When MgO (magnesia, Fm-3m) at ambient pressure is measured, the density is 3.58 g/cm³.
Task: estimate the PBEsol result for h-BN-type MgO (under 12 GPa pressure).
Answer: unit cell dimension a 3.400 Å, unit-cell edge length c 4.095 Å, theoretical density 3.265 g/cm³, mean distance to the closest neighbouring atom 1.963 Å, shortest center-to-vertex distance in the O coordination polyhedron 1.963 Å and longest O–neighbour distance in the first coordination sphere 2.047 Å